With HSE06, we obtain for CaMg2Sb2 (P-3m1) a calculated band gap of 1.34 eV.

With HSE06, we obtain for Co3AlO6 (R3) a calculated least direct gap of 3.94 eV.

Calculations on ordered Ge1.5Si0.5Te3 (R3) (temperature: 600, bands: hse06, carriers: electrons, doping: 19) with perturbation theory (r²SCAN) yield an electronic permittivity, as AMSET was given it of 10.0.

With r²SCAN+rVV10, we obtain for the (100) surface of Cs2Sn2Te5 (C2/c) an ionization potential of 5.02 eV.